First-principles data

| formula | space group | method | surface energy [J/m2] | Φ [eV] |
|---|---|---|---|---|
| Ca2ScO3 | Immm | r2SCAN, for its lowest face | 0.66 | 3.03 |
| Rh2ZrSi | Cmcm | r2SCAN, for its lowest face | 1.95 | 4.21 |